Simulation summary

ZnIr2Se4 [Fd-3m, No. 227] was studied in DFT (PBEsol), where its D_calc equals 8.92 g cm⁻³.

Ta3Nb2Sb4 [Cm, No. 8] was studied in DFT (PBE), where its computed bandgap energy equals 0.0 eV.

Within r2SCAN+rVV10, ordered Sr0.2Ca0.8O [I4/m, No. 87] is found to have a computed bandgap energy of 4.0 eV.

Within PBE0, Cs2Rb3Sc5O10 [C2/m, No. 12] is found to have a DFT-PBE0 energy gap E_g of 5.02 eV.

Within r2SCAN meta-GGA, PdIn2 [Fm-3m, No. 225] is found to have a volume of 22 Å^3/atom.

Within HSE06 hybrid DFT, Y2HfS5 [Pnma, No. 62] is found to have a computed bandgap energy of 2.0 eV.

ZrPtGe [F-43m, No. 216] was studied in r2SCAN+rVV10, where its formation enthalpy equals -1.1 eV atom⁻¹.

Within r2SCAN+rVV10, Ba2MgSeO6 [Fm-3m] is found to have a magnetic moment per atom of 0.0 μB per atom.